formula & space group & system & theory & remark & result \\
\hline
Cs$_2$Ga$_2$As$_2$O & - & slab cut parallel to the (110) plane, approximately 8 Å thick, indexed in the ordered unit cell, with Rb on the outermost Cs sites & r2SCAN meta-GGA & - & E$_{vac}$ − E$_{CBM}$ 1.77 eV \\
Ta3Nb8 & C2/m & neutral Nb vacancy (next to 7 Nb and 1 Ta), 33-atom cell & r2SCAN+SOC & - & density of states N(E) averaged over approximately E$_F$ ± 0.4 eV 1.293 states/eV per atom \\
Sc$_5$Co & C2/m & - & HSE06 hybrid DFT & doubtful: it includes the strain energy of another functional's geometry & formation enthalpy -0.03 eV per atom \\
Mg$_2$Y$_3$Sc & - & slab cut parallel to the (101) plane, ~14 Å thick ({301} of the parent tetragonal lattice) & HSE06 hybrid DFT & - & density of states N(E) averaged over approximately E$_F$ ± 0.2 eV 0.997 states/eV per atom \\